Calculated properties

Formula  Space group  Theory  Result
ordered Ba<sub>0.25</sub>Ca<sub>0.75</sub>MgPH  I4mm, tetragonal  DFT (PBEsol)  c<sub>33</sub> 47.91 GPa; c<sub>44</sub> 28.00 GPa; Poisson's ratio ν<sub>H</sub> in the Hill approximation 0.233; longitudinal wave speed c<sub>L</sub> in a polycrystal 5.495 km/s; shear sound speed (polycrystalline) 3.243 km/s; Debye temperature from elastic constants 408.2 K
PoAsBr  P3m1, trigonal  r2SCAN+D3(BJ)  c<sub>33</sub> 47.68 GPa; c<sub>44</sub> 22.98 GPa; Poisson's ratio ν<sub>H</sub> in the Hill approximation 0.264